Computed values

Crystal	Space group	Method	Theoretical absorption onset relative to the band gap [eV]	Direct absorption onset at α = 10 μm⁻¹ [eV]	Absorption coefficient at 589 nm from direct transitions [per μm]	Maximum theoretical PV efficiency for a 0.5-micrometer-thick absorber (direct absorption only) [%]
CsRbCuAs	P2₁/m	r2SCAN+rVV10 shifted to the HSE06 gap	0.20	2.46	1.8	22.4